compound; system; method; remark; longitudinal sound speed along c at open circuit [km/s]
w-ZnO with 4.17% Ce and 4.17% compensating vacancies on the cation sublattice; relaxed lattice parameters and positions (zero stress), one Zn44Ce2O48 SQS, no configurational averaging; r²SCAN+rVV10; not checked against measurements; 6.25